Simulation summary

At the PBE level, Sc₃GaC [Pm3̄m, #221] (remark: doubtful) shows an average DOS within approximately ±0.2 eV of the Fermi level of 0.162 states/eV per atom.